formula	symmetry	system	method	remark	result
C3GeSi8	P3m1	phosphorus at the carbon position (P_C) (site 3 of 3), 1 out of 9	DFT (PBEsol)	-	density of states within about 0.4 eV of the Fermi level 0.223 states/eV per atom
TiCrN2	P4/mmm	-	rSCAN	-	density of states within about 0.4 eV of the Fermi level 0.311 states/eV per atom; spin polarisation near the Fermi level -18.52 %; largest spin moment on one atom 2.662 μB
delta-NW	P-6m2	-	DFT (PBE)	-	density of states within about 0.4 eV of the Fermi level 0.532 states/eV per atom
AgAs2PtSr2	P-6m2	neutral silver on the arsenic site (Ag_As) (next to 3 Ag), supercell of 24 atoms	BLYP	doubtful: the average over energy may be far from the value at the Fermi level itself, and can even change the other way	density of states within about 0.4 eV of the Fermi level 0.274 states/eV per atom
TaWS4	P-6m2	La substituting for Ta, 1 in 4	rev-vdW-DF2	-	density of states within about 0.4 eV of the Fermi level 0.295 states/eV per atom
HfMoSi	Pnma	-	DFT (PBEsol)	-	density of states within about 0.4 eV of the Fermi level 0.432 states/eV per atom
InMg5	P-62m	-	DFT (PBEsol)	doubtful	density of states within about 0.4 eV of the Fermi level 0.382 states/eV per atom
N3Nb2Ta	P-6m2	antimony at the niobium position (Sb_Nb), 1 out of 8	RPBE	-	density of states within about 0.4 eV of the Fermi level 0.147 states/eV per atom